Simulation summary

When Hf<sub>2</sub>InN [P6<sub>3</sub>/mmc, No. 194] is calculated with DFT-PBEsol, the elastic constant C33 is 255.6 GPa, the elastic constant C44 is 103.0 GPa, the Poisson's ratio (Hill average) is 0.245, the longitudinal speed of sound in a polycrystal is 4.827 km/s, the transverse speed of sound in a polycrystal is 2.805 km/s and the elastic Debye temperature is 364.6 K. When BaLaCoO<sub>4</sub> [I4mm, No. 107] is calculated with DFT-HSE06 (remark: doubtful: it relaxed to a cell whose proportions differ from the given one's by over 8%), the magnetic moment is 0.29 μB/atom. We ran DFT-PBEsol on CsGaAsH [P3m1, No. 156] and found that its elastic constant C33 is 43.92 GPa, its elastic constant C44 is 23.18 GPa, its Poisson's ratio (Hill average) is 0.239, its longitudinal speed of sound in a polycrystal is 3.590 km/s, its transverse speed of sound in a polycrystal is 2.102 km/s and its elastic Debye temperature is 241.2 K. We ran rVV10 on Ag2ZrCl6 [R-3] (-2% biaxial strain in the (0001) plane) and found that its energy relative to the unstrained cell is 2.482 meV/atom and its mean in-plane stress, positive in tension is -0.813 GPa. We ran DFT-r2SCAN on Sc6NiRu2Ir3 [C2/m] (+2% uniaxial strain along [010]) and found that its longest distance from Ir to its first shell of neighbours is 2.780 Å and its mean transverse strain is -0.537 %. We ran DFT-PBEsol on VInAsF<sub>6</sub> [P3, No. 143] and found that its bulk modulus is 12 GPa. We ran EAM (force field) on Co<sub>4</sub>PtNi [P6/mmm, No. 191] (under 6 GPa pressure) (remark: without LO-TO splitting) and found that its highest zone-center phonon is 330 cm-1. When TaW2Ru [Pm] is calculated with DFT-r2SCAN, the density of states within about 0.2 eV of the Fermi level is 0.825 states/eV per atom, the mean Fermi velocity is 4.102 10⁵ m/s, the Drude plasma energy (mean over directions) is 5.756 eV and the resistivity times mean free path, ρλ (mean over directions) is 8.043 10⁻¹⁶ Ω m².